First-principles data

At the DFT (r2SCAN) level, Zr2Rh3Pd3 in #47 (remark: the magnetic order is undecided) shows a magnetic moment of 0.13 μB per atom.
At the hybrid DFT (HSE06) level, Ba3Rh(CN)3 in #176 shows a calculated band gap of 0.97 eV.